DFT results

Formula; System; Theory; Remark; Binding energy (positive if bound) relative to 2 separate atoms of interstitial F 5.1 Å into the GaN (Fermi level at the VBM of GaN) [eV]; Binding energy (positive if bound) relative to 2 separate atoms of interstitial F 5.1 Å into the GaN (Fermi level at mid-gap of GaN) [eV]
N vacancy with 2 F atoms added near the interface between Al2SiO5 and GaN(0001); 1.5 Å into the GaN from its (0001) gallium-face interface with Al2SiO5 (interface 1); HSE06; "one site in one model; the defect moves or rebonds away from this site; includes a wider rearrangement of the stack; not checked against measurements"; 6.32; 6.32